DFT results

tetragonal HgI (I4/mmm), -3% biaxial strain parallel to (001), zero out-of-plane strain by HSE06+D3 => mean distance to the nearest neighbour 2.686 Å, shortest distance from Hg to its first shell of neighbours 2.623 Å, longest distance from Hg to its first shell of neighbours 2.749 Å
tetragonal FeW2B2 (P4/mbm) by MS-B86bl => net magnetic moment 0.37 μB per atom
monoclinic C10H8As3O6Nb (C2) by HSE06+D3 => volume 14.2 Å³ per atom
cubic Au7Ir (Fm-3m) by DFT-PBEsol => formation energy 0.16 eV per atom
1T-Sc2CCl2 by r²SCAN+SOC => mean electron effective mass 0.58 electron masses
orthorhombic PdPt2Fe3 (Imma), non-spin-polarized by DFT (r2SCAN) => density of states within about 0.4 eV of the Fermi level 1.917 states/eV per atom, energy relative to the ferromagnetic start 1544 meV per Fe atom
CsIrF6 (R-3m) by DFT (LDA) (remark: doubtful: it includes the strain energy of another functional's geometry) => formation energy -2.08 eV per atom
monoclinic AgTi4Hf2Sb (Pm) by PET-OMat-S (machine-learned potential) => bulk modulus 111 GPa
monoclinic Cr5ScN6 (C2/m), external pressure of 4 GPa by PET-OMat-S (machine-learned potential) => volume 9.1 Å³ per atom
y-Y2Si2O7, (001)-plane biaxial strain: +1% by DFT-PBEsol => calculated band gap 5.15 eV
hexagonal Ag3V (P6_3/mmc) by rSCAN => density of states within about 0.2 eV of the Fermi level 0.761 states/eV per atom, largest spin moment on one atom 2.778 μB
monoclinic Sr2CuPBi (P2_1/m) by DFT-PBEsol => volume 28.7 Å³ per atom
TaSiGe (P3112), -1.6% uniaxial strain along [0001] by hybrid DFT (HSE06) => volume 15.0 Å³ per atom
hexagonal PtTaSi (P-62m) by SevenNet-l3i5 (machine-learned potential) => volume 15.4 Å³ per atom
tetragonal Ni2PdLu3 (P4/mmm) by r²SCAN+rVV10 => volume 18.1 Å³ per atom
monoclinic InAsS2 (C2/m) by hybrid DFT (HSE06) => calculated smallest direct gap 1.776 eV
monoclinic GaAlIn3P2As3 (Pm), uniaxial strain ε = -2.4% along [001] by DFT (r2SCAN) => hole mass (harmonic mean over directions) 0.170 m_e, energy relative to the unstrained cell 5.241 meV/atom, uniaxial stress, positive in tension -2.784 GPa
rhombohedral COSe (R3m) by LC-ωPBE => calculated band gap 10.60 eV
orthorhombic Ga5N2P2As (Imm2), uniaxial strain ε = +2% along [010] by GW (G0W0 from r²SCAN) => calculated band gap 1.44 eV
hexagonal TiZrGe (P-62m), external pressure of 5 GPa by DFT (r2SCAN) => density of states within about 0.2 eV of the Fermi level 0.568 states/eV per atom
rhombohedral ZnHgO2 (R-3m), -2.4% biaxial strain parallel to (10-10), zero out-of-plane strain by DD-r²SCANH => calculated band gap 2.84 eV
Al7Sb5As2 (R3m) by DFT (r2SCAN) => mean electron effective mass 0.22 electron masses
Mg2Cd3ZnS6 (P2/m), -3% uniaxial strain along [001] by PET-OMat-S (machine-learned potential) => volume 19.6 Å³ per atom
Hf5MnRh4 (P4/mmm) by r²SCAN+rVV10 (remark: doubtful) => density of states within about 0.2 eV of the Fermi level 0.719 states/eV per atom
orthorhombic NbBiO4 (Cmc2_1), uniaxial strain ε = +1% along [010] by hybrid DFT (HSE06) => calculated band gap 3.59 eV [measured: unstrained NbBiO4 (phase not stated): band gap 2.6 eV]
monoclinic Sn3Ge5Te8 (Cm) by DFT (r2SCAN) (remark: doubtful: it includes the strain energy of another functional's geometry) => formation energy -0.09 eV per atom
tetragonal NiLaO2 (P4/mmm), uniaxial strain ε = +1.6% along [001] by MACE-MPA-0 (machine-learned potential) => volume 13.5 Å³ per atom
Re5Ni (P4/mmm) by PET-OMat-S (machine-learned potential) => elastic constant C44 184.1 GPa, Poisson's ratio (Hill average) 0.301, longitudinal speed of sound in a polycrystal 5.097 km/s, transverse speed of sound in a polycrystal 2.720 km/s, elastic Debye temperature 371.9 K
cubic MoCs4S4 (P-43m), at the lattice parameters of Rb4MoS4 by DFT-PBEsol => largest spin moment on one atom 1.307 μB
rock-salt NaCl (Fm-3m), +0.75% biaxial strain in the (110) plane by HSE06@PBE => calculated smallest direct gap 6.393 eV [measured: unstrained NaCl (NaCl type, Fm-3m): band gap 8.5 eV]
rhombohedral SrPbSTe (R3m) by DFT (LDA) => formation energy -1.32 eV per atom
Mg2BeCd3Te6 (P3m1) by PET-MAD-S 1.6 (machine-learned potential) => lowest optical phonon at the zone centre (negative if imaginary) 17.41 cm⁻¹